DFT results

| Compound | Case | Method | Remark | Result |
|---|---|---|---|---|
| a bilayer of PtSSe (Se-Pt-S from the bottom) on SnS2 in AbC AbC stacking | sites lettered from the bottom, anions in capitals, strained to a common lattice | rev-vdW-DF2 | not checked against measurements; sensitive to the choice of valence shells | interlayer spacing d (between the facing atomic planes) 2.892 Å |
| AbA BcB-stacked Janus bilayer MoSSe (S-Mo-Se/Se-Mo-S) | under a normal load of 1 GPa, stacking sequence read from the bottom, uppercase = anion | rev-vdW-DF2 | not checked against measurements; sensitive to the choice of valence shells | interlayer spacing d (between the facing atomic planes) 3.093 Å |
| bilayer of GaSe-type GaInS2 (S-Ga-In-S from the bottom) on SnS2 in AbC AccA stacking | sites labeled bottom to top, uppercase for anions and lowercase for cations, strained to the same lattice parameter | optB86b-vdW | not checked against measurements | interlayer spacing d (between the facing atomic planes) 3.029 Å; electrostatic potential step Δφ across the slab (vacuum above minus below) -300.3 mV; rigid-layer shear (C) mode frequency 17.1 cm^-1; rigid-layer compressional mode frequency 30.8 cm^-1 |
| monolayer CdCl2 on monolayer ZrSe2 (parallel, AbC AbC stacking) | sites labeled bottom to top, uppercase for anions and lowercase for cations, strained to the same lattice parameter | rev-vdW-DF2 | not checked against measurements; sensitive to the choice of valence shells | interlayer spacing d (between the facing atomic planes) 3.018 Å |